First-principles data

[DFT (PBEsol)] La8Se11S [Pm]: cell volume per atom = 26.8 Å^3/atom